formula & system & method & remark & VBM depth below vacuum [eV] \\
\hline
PtSSe & sheet, two layers, parallel, Se over Se & hybrid DFT (HSE06) & doubtful & 6.2 \\
ordered In0.5Ga0.5S & free-standing 2D crystal, bilayer, one layer rotated by 180°, S directly above S & PBE+D3(BJ) & doubtful & 6.4 \\
tin sulfide (SnS2) & free-standing 2D crystal & r2SCAN+rVV10 & - & 7.1 \\
InSe & sheet, two layers, turned 180°, Se over Se & DFT (PBEsol) & - & 5.6 \\
HfSe2 & sheet, two layers, parallel, Se over a deeper Se & HSE06+D3(BJ)-ATM & - & 6.0 \\
SSeW & free-standing 2D crystal, untwisted bilayer, S facing a hollow of the other layer & DFT (LDA) & doubtful & 4.6 \\
SSeSn & free-standing 2D crystal & rev-vdW-DF2 & doubtful & 6.6 \\
ZrSSe & sheet, two layers, parallel, Se over Se & DFT (PBE) & - & 5.7 \\
bismuth sulfide (Bi2S3) & free-standing 2D crystal, two stacked monolayers, same orientation, sulfur above deeper-lying sulfur & HSE06+D3(BJ) & - & 6.5 \\
lead selenide (PbSe) & free-standing 2D crystal, bilayer, one layer rotated by 180°, Pb directly above Pb & rev-vdW-DF2 & doubtful & 6.2 \\
platinum sulfide (PtS2) & free-standing 2D crystal, two stacked monolayers, same orientation, sulfur above deeper-lying sulfur & r2SCAN+D3(BJ)+SOC & - & 6.0 \\
molybdenum sulfide (MoS2) & free-standing 2D crystal, bilayer, 180° twist, S on top of Mo & LAK & - & 5.7 \\
indium telluride (InTe) & free-standing 2D crystal & hybrid DFT (HSE06) & - & 5.9 \\
SrPbPI & sheet & DFT (PBE) & doubtful & 6.2 \\
BiSbSe2Te & free-standing 2D crystal & PBE+D3(BJ) & - & 5.6 \\
InS & sheet, two layers, turned 180°, S over a hollow & PBE+D3(BJ) & - & 6.1 \\